DFT results

| formula | symmetry | theory | result |
|---|---|---|---|
| NaBiPo2 | R-3m | r2SCAN+rVV10 | DOS effective mass m_d* of the conduction band 0.11 m_0; effective conduction band density of states (300 K) 8.9e+17 per cm³; energy offset of the second conduction band from the first 1.20 eV; m_h* 0.58 m_0; valence-band density-of-states effective mass 2.9 m_0; effective valence band density of states (300 K) 1.3e+20 per cm³ |
| UYNaS4 | Imma, no. 74 | r2SCAN+rVV10 | DOS effective mass m_d* of the conduction band 6.0 m_0; effective conduction band density of states (300 K) 3.7e+20 per cm³; CB1–CB2 separation within the CBM spin channel 0.00 eV; m_h* 3.2 m_0; valence-band density-of-states effective mass 4.3 m_0; effective valence band density of states (300 K) 2.3e+20 per cm³ |
| AgBi2CuO2S2 | P-4m2 | r2SCAN | DOS effective mass m_d* of the conduction band 0.31 m_0; effective conduction band density of states (300 K) 4.4e+18 per cm³; energy offset of the second conduction band from the first 0.33 eV; m_h* 0.83 m_0; valence-band density-of-states effective mass 2.7 m_0; effective valence band density of states (300 K) 1.1e+20 per cm³ |
| PuScHgO6 | P-31c, no. 163 | r2SCAN | DOS effective mass m_d* of the conduction band 1.7 m_0; effective conduction band density of states (300 K) 5.7e+19 per cm³; CB1–CB2 separation within the CBM spin channel 0.25 eV; m_h* 2.8 m_0; valence-band density-of-states effective mass 8.5 m_0; effective valence band density of states (300 K) 6.3e+20 per cm³ |
| C7H3Br2NO | P-1 | r2SCAN+rVV10 | DOS effective mass m_d* of the conduction band 6.8 m_0; effective conduction band density of states (300 K) 4.5e+20 per cm³; energy offset of the second conduction band from the first 0.04 eV; m_h* 8.9 m_0; valence-band density-of-states effective mass 9.5 m_0; effective valence band density of states (300 K) 7.4e+20 per cm³ |
| CdK2RbCl5 | Immm, no. 71 | r2SCAN+rVV10 | DOS effective mass m_d* of the conduction band 0.52 m_0; effective conduction band density of states (300 K) 9.5e+18 per cm³; energy offset of the second conduction band from the first 1.42 eV; m_h* 1.7 m_0; valence-band density-of-states effective mass 9.0 m_0; effective valence band density of states (300 K) 6.8e+20 per cm³ |
| TiAlYO5 | Pbam, no. 55 | r2SCAN | DOS effective mass m_d* of the conduction band 2.0 m_0; effective conduction band density of states (300 K) 7e+19 per cm³; energy offset of the second conduction band from the first 0.13 eV; m_h* 8.2 m_0; valence-band density-of-states effective mass 8.5 m_0; effective valence band density of states (300 K) 6.2e+20 per cm³ |
| SnPO4 | C2/m, no. 12 | r2SCAN | DOS effective mass m_d* of the conduction band 0.53 m_0; effective conduction band density of states (300 K) 9.6e+18 per cm³; energy offset of the second conduction band from the first 1.11 eV; m_h* 2.5 m_0; valence-band density-of-states effective mass 4.4 m_0; effective valence band density of states (300 K) 2.3e+20 per cm³ |